First-principles data

A (001) thin film of Cu3Sn (≈10 Å thick, Sn → Al substitution at the outermost Sn sites) was studied in optB88-vdW (remark: doubtful), where its average DOS within approximately ±0.2 eV of the Fermi level equals 0.334 states/eV per atom. Zr3RuO in Cmcm was studied in hybrid DFT (HSE06), where its average DOS within approximately ±0.2 eV of the Fermi level equals 0.368 states/eV per atom. MgAu2AgAl2 in P-3m1 was studied in DFT (PBEsol) (remark: without LO-TO splitting), where its maximum zone-center phonon frequency (no LO-TO splitting) equals 273 cm-1. Within DFT (r2SCAN), TaIr4Al5 in P4/mmm is found to have a lattice constant a of 2.955 angstrom, a unit cell dimension c of 16.06 angstrom, a ρ of 12.84 g/cm3, an average nearest-neighbor distance ⟨dNN⟩ of 2.608 angstrom and a shortest interatomic distance d_min of 2.577 angstrom.